DFT results

## ThAl12 (001) [I4/mmm]
r²SCAN results
work function: 4.14 eV

## ErPd3Zn2 [P63/mmc], (0001) surface
r²SCAN results
work function: 4.38 eV

## ZrTiIr (210) [Pnma]
r²SCAN results
work function: 4.07 eV

## CaLa4N4 [I4/m], (001) surface
r²SCAN results
work function: 2.44 eV

## Mg2Ir3Si [R-3m], (20-25) surface
r²SCAN results
work function: 4.21 eV

## BaTl8 [I4/mmm], (22-1) surface
r2SCAN+rVV10 results
work function: 3.41 eV

## BaCu4As2 (10-17) [R-3m]
r²SCAN results
work function: 3.70 eV

## SrAu2As4 [Fddd], (013) surface
r²SCAN results
work function: 4.31 eV

## hexagonal Laves phase HoOs2 (10-12)
r²SCAN results
work function: 3.61 eV

## LaMg5Zn2 (103) [Immm]
r²SCAN results
work function: 3.74 eV

## ZrTiAs (112) [I4/mmm]
r²SCAN results
work function: 3.79 eV

## Sr3HgO [Pm-3m], (310) surface
r2SCAN+rVV10 results
work function: 2.75 eV